CdAs2O6 (cadmium metaarsenate) in P-31m, #162, Vac_O[0] center by r2SCAN meta-GGA => vacancy-induced change in total magnetic moment 0.00 μ_B
Lu15Co16Ni17 in F-43m, neutral Ni vacancy by r2SCAN meta-GGA => vacancy-induced change in total magnetic moment -0.15 μ_B
Sc-In compound ScIn in Pm-3m, #221, Vac_Sc[0] center by r2SCAN meta-GGA => vacancy-induced change in total magnetic moment 0.95 μ_B
YAg8Al4 in I4/mmm, neutral Al vacancy by r2SCAN meta-GGA => vacancy-induced change in total magnetic moment 0.00 μ_B
LiSbTe2 in P-3m1, #164, Vac_Sb[0] center by r2SCAN+rVV10 => vacancy-induced change in total magnetic moment 0.00 μ_B
cesium actinium telluride CsAcTe2 in R-3m, #166, Vac_Te[0] center by r2SCAN+rVV10 => vacancy-induced change in total magnetic moment 0.00 μ_B
Ba2CoSbO6 in P-6m2, #187, Vac_O[0] center by r2SCAN+U => vacancy-induced change in total magnetic moment 2 μ_B
palladium zinc phosphide PdZn15P32 in P1, #1, Vac_Zn[0] center by r2SCAN meta-GGA => vacancy-induced change in total magnetic moment 0.00 μ_B
strontium iron titanium oxide Sr2FeTiO6 in R-3m, #166, Vac_O[0] center by r2SCAN+U => vacancy-induced change in total magnetic moment 2 μ_B
magnesium zirconium nitride Mg2ZrN2 in P-3m1, #164, Vac_Mg[0] center by r2SCAN+rVV10 => vacancy-induced change in total magnetic moment 0.00 μ_B
monoclinic BaBiO3 in C2/m, neutral Bi vacancy by r2SCAN meta-GGA => vacancy-induced change in total magnetic moment 0.00 μ_B
sodium scandium vanadium oxide Na3Sc2V3O12 in Ia-3d, #230, Va_O[0] center by r2SCAN+U => vacancy-induced change in total magnetic moment 2 μ_B